{"compound": "AlAs5BGa3", "space_group": "R3m", "method": "PET-OMat-S (machine-learned potential)", "remark": "doubtful: the cell and its end members may not have kept one structure", "mixing energy relative to Ga4BAs5 and Al4BAs5 in the R3m structure [meV atom⁻¹]": 3.561}